Computed values

r2SCAN on HSE06 geometries gives the nitrogen–magnesium complex (NO–MgTi) in anatase TiO₂ (space group I4₁/amd) (charge 0, spin 1/2, about Cs symmetry, nucleus: Ti with 5 O at 1.77 to 2.06 Å and 1 N at 2.02 Å, 2.02 Å from the atom with the most spin) (remark: the sign means little, as η is near 1) an e²qQ/h of ⁴⁷Ti of 36.8 MHz.
rev-vdW-DF2 gives RhCp(CO)2 adsorbed on Rh(111) precovered with 7.6 CO per nm² (slab cell with a surface area of 1.57 nm²) a net Bader charge of the adsorbate of 0.30 e, a work function change upon adsorption, ΔΦ of -0.94 eV and a highest adsorbate normal-mode frequency (harmonic approximation) of 3188 1/cm.
rev-vdW-DF2 predicts that substitutional Rh at a site 2.2 Å below the W(110) surface (remark: this method missed its lab check on pure metals) has a substitution energy of Rh for W relative to bulk Rh and bulk W of 0.76 eV and an impurity segregation energy, E(this site) − E(same site type 4.4 Å deep) of -0.06 eV.
r2SCAN + one-dimensional multiphonon theory with HSE06 coupling predicts that the carbon–phosphorus complex (Cᵢ–P_C) in 4H-SiC (space group P6₃mc) (quasi-cubic (k) C site, total magnetic moment 0 μB for q = +3 and 1 μB for q = +2, metastable configuration for q = +3) (remark: it has rearranged away from the named sites; the pair isn't bound at some charges; the carrier changes its orbital on the way; one vibration describes it poorly; one charge would lose its carrier to a band; the repulsion is overstated; such values missed their lab check badly, and real capture can be far faster) has a σp(T = 300 K) for direct multiphonon capture of a hole at a defect of charge +2 of 9.7e-23 cm².